Simulation summary

crystal, symmetry, case, measured, theory, remark, result
rock-salt cadmium(II) telluride, -, -, CdTe (F-43m): band gap = 1.45 eV (bulk), HSE06, -, calculated energy band gap 0.0 eV
Fe₆ZnInN₂, #225, "neutral indium vacancy (V(In)), 40-atom cell, from the pure elements", -, r2SCAN, doubtful: it includes the strain energy of another functional's geometry, E_form 1.0 eV